P substituting for Al at the Σ7 (321)[-111] symmetric tilt grain boundary in CsCl-type NiAl, one solute atom per 0.92 nm²
functional: GGA-PBEsol
remark: not checked against measurements
segregation energy at the most stable site, relative to a substitutional site in bulk NiAl (negative = favorable segregation): -0.93 eV